## amorphous HfO2 with 6.7 OH per nm², tetrakis(dimethylamido)hafnium adsorbed on a full inhibitor layer of HCOOH (bound by HCOOH + OH* → CHO2* + H2O; 6.7 per nm²), less one molecule per cell,, 1.19 nm² cell
transition-state theory on optB88-vdW//r2SCAN+rVV10 results
remark: not checked against measurements; one patch of a glass that a learned potential made; with estimated vibrations
molecular desorption activation energy from the local Arrhenius slope at 250 °C: 1.29 eV
log10 k_des (k_des in s⁻¹) for desorption of the intact molecule at 150 °C: 8.4
log10 k_des (k_des in s⁻¹) for desorption of the intact molecule at 250 °C: 11.3

## amorphous MoO3 with 4.1 OH per nm² (a model of molybdenum's native oxide), carrying the product of O-H* + Mo(NMe2)4 → O-Mo(NMe2)3* + HNMe2, reaction Mo(NMe2)3* + H2 → MoH(NMe2)2* + HNMe2, 1.46 nm² slab cell, gas phase at 10 Pa
transition-state theory on rev-vdW-DF2//r2SCAN+rVV10 results
remark: not checked against measurements; a spin crossing wasn't calculated; a structure isn't fully relaxed; includes a rearrangement of the surface; its electronic state is in doubt; one patch of a glass that a learned potential made; the precursor's own reaction is doubtful
log10 of the site-normalized net reaction rate in s⁻¹ at 150 °C, with competing channels neglected: -8.7
log10 of the site-normalized net reaction rate in s⁻¹ at 250 °C, with competing channels neglected: -6.7
log10 of the site-normalized net reaction rate in s⁻¹ at 350 °C, with competing channels neglected: -5.3
log10 of the site-normalized net reaction rate in s⁻¹ at 450 °C, with competing channels neglected: -4.3

## bare TiN(100) surface, reaction MoO2(acac)2 → C10H13MoO6* + H* (by C-H scission, on the surface's metal atoms; MoO2(acac)2 = bis(acetylacetonato)dioxomolybdenum) at a full inhibitor layer of aniline (bound by aniline → C6H6N* + ½ H2; 4.5 per nm²), less one molecule per cell,, 1.78 nm² supercell
r2SCAN+rVV10 results
remark: not checked against measurements; from a constrained structure, not a true saddle; other bonds change too
energy of the transition state with respect to the separated reactants: 0.17 eV
transition-state destabilization by the inhibitor (positive if raised), inhibited minus uninhibited surface at their respective best sites: 4.49 eV

## pristine Cu(111), reaction Hf(OiPr)4 → C12H27HfO4* + H* (by C-H scission; Hf(OiPr)4 = tetraisopropoxohafnium) at a full inhibitor layer of butanethiol (bound by BuSH → C4H9S* + ½ H2; 6.1 per nm²), less one molecule per cell,, 1.48 nm² slab cell, gas phase at 10 Pa
transition-state theory on r2SCAN+rVV10 results
remark: not checked against measurements; a surface atom is drawn up, over an unknown barrier; an unconfirmed saddle; with estimated vibrations
log kb (base 10, backward reaction, s⁻¹) at 250 °C: 8.5

## Si(100)-(2×1):H with one H per dimer atom, reaction Si-H* + Ru(acac)2(CO)2 → Si-Ru(acac)(CO)2* + Hacac (Ru(acac)2(CO)2 = bis(acetylacetonato)dicarbonylruthenium), 2.36 nm² slab cell, gas phase at 10 Pa
transition-state theory on ωB97M-V//r2SCAN+rVV10 results
remark: r2SCAN+rVV10 missed its lab check on sticking probabilities; the saddle may be that of another motion
Arrhenius activation energy referenced to the adsorbed state at 250 °C: 1.53 eV
log10 k_fwd (k_fwd in s⁻¹, adsorbed reactant) at 250 °C: -1.9
log kb (base 10, backward reaction, s⁻¹) at 250 °C: -1.8
base-10 logarithm of the reactive sticking coefficient, 250 °C: -14.9

## amorphous SiO2 surface with an OH density of 4.1 nm⁻², reaction C4H7O2* + H2O → nPrCOOH + OH* at a full inhibitor layer of butanoic acid (bound by nPrCOOH + OH* → C4H7O2* + H2O; 3.4 per nm²), 1.45 nm² supercell
optB88-vdW//r2SCAN+rVV10 results
remark: r2SCAN+rVV10 missed its lab check on layers' densities and losses; a higher saddle may lie on the way; one patch of a glass that a learned potential made; the slab has a lower form
ΔE‡ (from the adsorbed state): 0.85 eV
energy of the transition state with respect to the separated reactants: 0.35 eV

## bare Ru(0001), reaction MoO2Cl2 → MoOCl2* + O* at a full inhibitor layer of butanal (bound by butanal → C4H7O* + ½ H2; 3.8 per nm²), 1.57 nm² cell, gas at 10 Pa
transition-state theory on rev-vdW-DF2//r2SCAN+rVV10 results
remark: not checked against measurements; a higher saddle may lie on the way; an unconfirmed saddle; the inhibitors move aside, over an unknown barrier; with estimated vibrations
log10 k_fwd (k_fwd in s⁻¹, adsorbed reactant) at 400 °C: 10.4

## W(110) with a (2×1) array of threefold-coordinated O adatoms at a coverage of 0.5 ML, reaction [C6H6N]* + MoO2Cl2 → Cl* + [C6H6N]MoO2Cl at a full inhibitor layer of aniline (bound by aniline → C6H6N* + ½ H2; 3.5 per nm²), 1.70 nm² slab cell, gas phase at 10 Pa
transition-state theory on r2SCAN+rVV10 results
remark: not checked against measurements; an unconfirmed saddle; with estimated vibrations
log10 of the site-normalized net reaction rate in s⁻¹ at 250 °C, with competing channels neglected: -11.8
log10 of the site-normalized net reaction rate in s⁻¹ at 400 °C, with competing channels neglected: -9.4
log10 of the site-normalized net reaction rate in s⁻¹ at 550 °C, with competing channels neglected: -7.8

## hydroxylated hexagonal La2O3(0001), with 10.0 OH per nm², MoCl5 adsorbed on a full inhibitor layer of butanethiol (bound by BuSH + OH* → C4H9S* + H2O; 5.8 per nm²), 1.20 nm² cell, gas at 10 Pa
transition-state theory on optB88-vdW//r2SCAN+rVV10 results
remark: not checked against measurements; the slab has a lower form; the surface has many forms, and lower ones may exist; with estimated vibrations
base-10 logarithm of the equilibrium fractional coverage of the intact adsorbate at 400 °C, without reactions: -8.6

## GaN(0001) surface terminated by OH on three quarters of the top Ga and by H2O on the remaining quarter, reaction O-H* + MoO2Cl2 → O-MoO2Cl* + HCl, 1.05 nm² slab cell, gas phase at 10 Pa
transition-state theory on ωB97M-V//r2SCAN+rVV10 results
remark: r2SCAN+rVV10 missed its lab check on sticking probabilities; a lower path may exist; includes a rearrangement of the surface; other bonds change too; the polar slab has an unscreened field; the slab has a lower form
Arrhenius activation energy referenced to the adsorbed state at 250 °C: 1.12 eV
log10 k_fwd (k_fwd in s⁻¹, adsorbed reactant) at 250 °C: 1.9

## β-Si3N4(0001) with 6.0 OH/nm² and 6.0 NH/nm², reaction N-H* + Ru(C6H6)(chd) → N-Ru(C6H6)(chd·H)* (Ru(C6H6)(chd) = (benzene)(1,3-cyclohexadiene)ruthenium), 1.50 nm² slab cell, gas phase at 10 Pa
transition-state theory on rev-vdW-DF2//r2SCAN+rVV10 results
remark: this method missed its lab check on sticking probabilities; a higher saddle may lie on the way; a lower path may exist; a spin crossing wasn't calculated; other bonds change too; the saddle may be that of another motion; the slab has a lower form; with estimated vibrations
log10 k_fwd (k_fwd in s⁻¹, adsorbed reactant) at 250 °C: -20.3

## pristine Co(0001), MoCl5 adsorbed on a full inhibitor layer of butylphosphonic acid (bound by BuPO3H2 → PC4H10O3* + ½ H2; 5.4 per nm²), less one molecule per cell,, 1.47 nm² supercell
transition-state theory on r2SCAN+rVV10 results
remark: not checked against measurements; each molecule is taken to wait as the bound ion; it binds more strongly between the inhibitors; the adsorbed precursor is ionized, so this holds only at about one per cell; with estimated vibrations
molecular desorption activation energy from the local Arrhenius slope at 400 °C: 1.34 eV
log10 of the desorption prefactor of the molecularly adsorbed species in s⁻¹ at 400 °C: 16.8
log10 k_des (k_des in s⁻¹) for desorption of the intact molecule at 250 °C: 3.9
log10 k_des (k_des in s⁻¹) for desorption of the intact molecule at 400 °C: 6.8
log10 k_des (k_des in s⁻¹) for desorption of the intact molecule at 550 °C: 8.6

## model of the native oxide film on cobalt, wurtzite CoO(0001) with bridging OH at a surface density of 5.7 nm⁻², reaction O-H* + Hf(NMe2)4 → O-Hf(NMe2)3* + HNMe2 (Hf(NMe2)4 = tetrakis(dimethylamido)hafnium) at a full inhibitor layer of (dimethylamino)trimethylsilane (bound by SiMe3(NMe2) + H* → SiC3H9* + C2H7N; 2.8 per nm²), less one molecule per cell,, 1.40 nm² supercell
r2SCAN+rVV10 results
H–N distance between the reacting atoms in the transition state: 1.39 Å
Hf–O distance between the reacting atoms in the transition state: 2.13 Å
reacting oxygen–hydrogen distance at the transition state, shortest of 3: 0.99 Å
maximum reacting O-H separation at the transition state among 3: 1.71 Å
Hf–N distance between the reacting atoms in the transition state: 2.28 Å

## bare tetragonal W2N(001), of the β-Mo2N type versus amorphous SiO2 with 4.1 OH per nm², initial uptake of tricarbonyl(trimethylenemethane)ruthenium with no inhibitor, p_precursor = 10 Pa
transition-state theory on rev-vdW-DF2//r2SCAN+rVV10 (no better than guessing on published processes) results
remark: this method missed its lab check on sticking probabilities; first steps on ideal surfaces, not a film's selectivity; one patch of a glass that a learned potential made; the limits are for a further step that takes 1 s or no time; the reference surface relaxed to a lower form; the slab has a lower form; this approach missed its lab check on selectivity; uptake on W2N(001) may be too high
lower limit of log10(uptake rate on W2N(001) / uptake rate on SiO2) at 250 °C: 7.9
lower limit of log10(uptake rate on W2N(001) / uptake rate on SiO2) at 350 °C: 7.5
upper limit of log10 of the uptake rate on W2N(001) over that on SiO2 at 250 °C: 10.3
upper limit of log10 of the uptake rate on W2N(001) over that on SiO2 at 350 °C: 11.6

## pristine Mo(110), MoCl5 adsorbed on a full inhibitor layer of CF3C2H4SH (bound by CF3C2H4SH → C3H4SF3* + ½ H2; 5.9 per nm²), 1.54 nm² slab cell, gas phase at 10 Pa
transition-state theory on rev-vdW-DF2//r2SCAN+rVV10 results
remark: not checked against measurements; with estimated vibrations
base-10 logarithm of the equilibrium fractional coverage of the intact adsorbate at 400 °C, without reactions: -11.0

## Ge(100)-(2×1), with one H on each dimer atom, reaction Ge-H* + B2H6 → Ge-B2H5* + H2, 1.28 nm² cell, gas at 10 Pa
transition-state theory on rev-vdW-DF2//r2SCAN+rVV10 results
remark: this method missed its lab check on sticking probabilities; a higher saddle may lie on the way; other bonds change too; the saddle may be that of another motion
log10 of the site-normalized net reaction rate in s⁻¹ at 150 °C, with competing channels neglected: -11.4
log10 of the site-normalized net reaction rate in s⁻¹ at 250 °C, with competing channels neglected: -8.9
log10 of the site-normalized net reaction rate in s⁻¹ at 350 °C, with competing channels neglected: -7.2
log10 of the site-normalized net reaction rate in s⁻¹ at 450 °C, with competing channels neglected: -5.9

## bare amorphous Al2O3, reaction Ru(dmbd)(CO)3 → RuC9H10O3* (in which its C bonds to the surface's O; Ru(dmbd)(CO)3 = tricarbonyl(2,3-dimethylbutadiene)ruthenium), 1.11 nm² cell
HSE06-D3(BJ)//r2SCAN+rVV10 results
remark: not checked against measurements; one patch of a glass that a learned potential made
ΔE_rxn (separated reactants → adsorbed products): -1.55 eV